Relaxed structures from a DFT study of the ligand transfer F* + BCl3 → Cl* + BFCl2, which hands Cl to a top Ca atom (originally bonded to 7 F) on CaF2(111)

They can include metastable forms and reference structures, such as a clean host or a free molecule. Learned potentials proposed many of the starting structures, and made any amorphous part.

A slab (BCa36Cl3F72), relaxed in r2SCAN+rVV10 with the first 24 atoms held:
112
Lattice="13.2681 0 0 6.634 11.4905 0 0 0 25" pbc="T T F"
F -0.001 0 6.001
F 6.634 0 6
F 3.317 1.915 6
F 9.951 1.915 6.002
F 6.633 3.83 6.001
F 13.267 3.83 6.002
F 3.317 5.744 6
F 9.951 5.745 6
F 6.634 7.66 6.001
F 13.268 7.66 6.001
F 9.951 9.575 6.001
F 16.585 9.576 6.002
Ca 2.211 -0.001 6.802
Ca 8.845 0 6.802
Ca 5.528 1.914 6.802
Ca 12.162 1.915 6.802
Ca 2.211 3.83 6.802
Ca 8.845 3.83 6.802
Ca 5.528 5.745 6.802
Ca 12.162 5.745 6.802
Ca 8.845 7.66 6.802
Ca 15.479 7.66 6.802
Ca 5.528 9.575 6.802
Ca 12.162 9.575 6.802
F 4.432 0.01 7.605
F 7.731 1.916 7.599
F 14.366 1.912 7.585
F 4.427 3.826 7.601
F 11.057 3.828 7.586
F 14.377 5.741 7.584
F 7.744 5.754 7.596
F 11.054 7.663 7.593
F 17.687 7.656 7.586
F 7.744 9.576 7.595
F 14.374 9.568 7.586
F 17.687 11.488 7.586
F 2.219 0.002 9.134
F 8.834 0.004 9.129
F 12.153 1.902 9.13
F 2.22 3.825 9.128
F 8.835 3.829 9.133
F 5.532 5.738 9.131
F 12.161 5.746 9.123
F 15.474 7.642 9.134
F 5.531 9.572 9.124
F 12.16 9.582 9.132
F 5.536 1.929 9.165
F 8.856 7.68 9.151
Ca 4.436 0.024 9.945
Ca 7.733 1.922 9.95
Ca 14.363 1.909 9.906
Ca 11.052 3.823 9.907
Ca 14.371 5.733 9.912
Ca 7.751 5.767 9.925
Ca 11.053 7.668 9.933
Ca 17.686 7.654 9.908
Ca 7.75 9.579 9.933
Ca 14.372 9.565 9.907
Ca 17.683 11.481 9.913
Ca 4.432 3.827 9.951
F 3.287 1.92 10.723
F 9.929 1.911 10.716
F 13.264 3.825 10.681
F 3.332 5.714 10.727
F 9.965 5.727 10.696
F 6.613 7.665 10.698
F 13.245 7.656 10.708
F 9.985 9.633 10.744
F 16.581 9.573 10.679
F 6.638 11.469 10.712
F 13.281 11.467 10.728
F 6.658 3.883 10.755
F 14.32 1.916 12.229
F 11.073 3.803 12.225
F 14.363 5.738 12.216
F 17.65 7.674 12.221
F 14.405 9.532 12.228
F 17.686 11.479 12.222
F 4.482 0.117 12.339
F 7.682 1.917 12.299
F 4.462 3.756 12.329
F 7.809 5.858 12.278
F 10.981 7.651 12.263
F 7.773 9.518 12.265
Ca 9.951 1.893 13.044
Ca 13.246 3.82 13.027
Ca 10.02 5.688 13.046
Ca 16.564 5.738 13.05
Ca 13.263 7.622 13.036
Ca 6.55 7.702 13.039
Ca 16.581 9.554 13.028
Ca 19.871 11.472 13.043
Ca 3.17 1.94 13.062
Ca 6.719 3.983 13.079
Ca 10.004 9.672 13.069
Ca 13.358 11.381 13.064
F 5.499 5.811 13.745
F 12.197 9.526 13.739
F 2.16 0.013 13.772
F 12.146 1.896 13.825
F 8.895 3.827 13.781
F 15.419 3.859 13.794
F 12.189 5.718 13.813
F 15.468 7.637 13.827
F 18.76 9.589 13.816
F 15.522 11.461 13.804
F 5.631 1.941 13.927
Cl 8.852 7.679 14.647
F 3.956 1.935 15.424
B 5.334 1.932 15.361
Cl 6.071 0.377 16.015
Cl 6.08 3.468 16.036

A slab (BCa36Cl3F72), relaxed in r2SCAN+rVV10 with the first 24 atoms held:
112
Lattice="13.2681 0 0 6.634 11.4905 0 0 0 25" pbc="T T F"
F -0.001 0 6.001
F 6.634 0 6
F 3.317 1.915 6
F 9.951 1.915 6.002
F 6.633 3.83 6.001
F 13.267 3.83 6.002
F 3.317 5.744 6
F 9.951 5.745 6
F 6.634 7.66 6.001
F 13.268 7.66 6.001
F 9.951 9.575 6.001
F 16.585 9.576 6.002
Ca 2.211 -0.001 6.802
Ca 8.845 0 6.802
Ca 5.528 1.914 6.802
Ca 12.162 1.915 6.802
Ca 2.211 3.83 6.802
Ca 8.845 3.83 6.802
Ca 5.528 5.745 6.802
Ca 12.162 5.745 6.802
Ca 8.845 7.66 6.802
Ca 15.479 7.66 6.802
Ca 5.528 9.575 6.802
Ca 12.162 9.575 6.802
F 4.424 0.004 7.585
F 1.107 1.917 7.587
F 7.74 1.914 7.583
F 4.425 3.836 7.583
F 11.062 3.824 7.586
F 7.745 5.742 7.595
F 14.376 5.748 7.585
F 11.048 7.66 7.593
F 17.688 7.666 7.604
F 7.735 9.572 7.609
F 14.365 9.574 7.584
F 17.695 11.48 7.605
F 5.535 1.93 9.126
F 12.171 1.893 9.135
F 2.222 3.85 9.127
F 8.857 3.814 9.133
F 12.161 5.744 9.123
F 5.532 5.758 9.131
F 8.835 7.665 9.15
F 15.471 7.666 9.136
F 12.142 9.573 9.129
F 8.836 11.485 9.132
F 15.486 11.485 9.129
F 5.532 9.57 9.164
Ca 4.417 0.013 9.906
Ca 1.115 1.919 9.911
Ca 7.748 1.911 9.91
Ca 4.429 3.848 9.914
Ca 11.069 3.814 9.908
Ca 7.752 5.743 9.924
Ca 14.371 5.754 9.915
Ca 11.038 7.658 9.931
Ca 17.687 7.672 9.945
Ca 14.351 9.576 9.905
Ca 7.734 9.571 9.965
Ca 17.703 11.469 9.953
F 6.629 0.005 10.679
F 3.318 1.926 10.679
F 9.976 1.872 10.727
F 13.277 3.829 10.683
F 6.648 3.854 10.705
F 9.965 5.721 10.697
F 16.6 5.78 10.729
F 6.623 7.633 10.748
F 13.233 7.658 10.71
F 9.936 9.599 10.733
F 16.549 9.577 10.723
F 0.023 0.005 10.757
F 4.436 0.048 12.221
F 7.732 1.924 12.209
F 1.143 1.955 12.237
F 4.422 3.827 12.217
F 11.079 3.802 12.219
F 14.367 5.748 12.222
F 14.304 9.576 12.224
F 7.808 5.763 12.278
F 10.981 7.656 12.266
F 17.694 7.738 12.332
F 7.709 9.52 12.348
F 17.74 11.393 12.341
Ca 6.608 0.032 13.019
Ca 9.968 1.883 13.048
Ca 3.347 1.966 13.029
Ca 6.657 3.806 13.033
Ca 13.295 3.846 13.025
Ca 10.017 5.64 13.047
Ca 13.211 7.655 13.044
Ca 0.084 0.109 13.095
Ca 16.565 5.758 13.056
Ca 6.609 7.528 13.082
Ca 16.406 9.583 13.06
Ca 9.988 9.664 13.061
F 8.771 0.039 13.76
F 2.269 0.07 13.791
F 5.537 1.936 13.832
F 12.183 1.962 13.775
F 8.87 3.772 13.806
F 15.491 3.857 13.831
F 5.511 5.663 13.752
F 12.189 5.719 13.809
F 15.4 7.647 13.795
F 12.161 9.61 13.806
F 5.586 9.542 13.964
Cl 8.919 7.63 14.638
B 18.493 9.623 15.392
F 17.14 9.905 15.377
Cl 5.571 7.981 16.11
Cl 19.496 11.012 16.06
